We ran PBE+D3(BJ) on rock-salt KF (+1.5% uniaxial strain along [111], other dimensions held) and found that its strain energy is 0.667 meV/atom and its σ (uniaxial, tension positive) is 0.743 GPa.
We ran PET-OMAD-S (machine-learned potential) on LaB₂C₂ (P4/mbm, #127) (+1.5% uniaxial strain along [110], other dimensions held) and found that its strain energy is 3.985 meV/atom and its σ (uniaxial, tension positive) is 7.005 GPa.